{"formula": "MoRu3Al2", "sg": "P4/mmm", "xc": "HSE12s", "DOS within ~0.2 eV of EF [states/eV per atom]": 0.372, "arithmetic mean of the Voigt and Reuss shear moduli [GPa]": 121.3, "Hill-averaged Young's modulus [GPa]": 313.9, "C11 [GPa]": 366.2, "C12 [GPa]": 203.9, "C13 [GPa]": 176.1}
{"formula": "Mg4BiSbAs2O12", "sg": "Amm2", "xc": "MACE-MPA-0 (machine-learned potential)", "average volume per atom [A^3/atom]": 14}
{"formula": "LuKTe2", "sg": "R-3m, no. 166", "xc": "r2SCAN", "lowest Γ-point phonon frequency excluding acoustic modes (imaginary reported as negative) [cm-1]": 87.29, "average ε∞": 5.911, "zero-frequency electronic refractive index (directional average)": 2.431, "Δn (ne − no)": -0.390}
{"formula": "IrCu2", "sg": "P-3m1", "xc": "PBEsol", "average volume per atom [A^3/atom]": 13}
{"formula": "CsHgBiBr3Cl3", "sg": "P1", "case": "on the lattice of RbHgBiBr3Cl3", "xc": "SOGGA", "average ε∞": 3.534, "zero-frequency electronic refractive index (directional average)": 1.880}
{"formula": "PtNa2I6", "sg": "R-3, no. 148", "case": "uniaxial strain ∥ [11-20]: -3%", "xc": "PET-OMat-S+D3(BJ) (machine-learned potential)", "lowest Γ-point phonon frequency excluding acoustic modes (imaginary reported as negative) [cm-1]": 37.25}
{"formula": "CuAuBa2", "sg": "Fm-3m, no. 225", "xc": "vdW-DF2", "DOS within ~0.2 eV of EF [states/eV per atom]": 0.966, "polarization-averaged intraband plasma energy [eV]": 5.037, "(ρλ)_avg over directions [10⁻¹⁶ Ω m²]": 11.30}
{"formula": "VCa3O4", "sg": "P2/c, no. 13", "xc": "PBEsol", "average volume per atom [A^3/atom]": 12}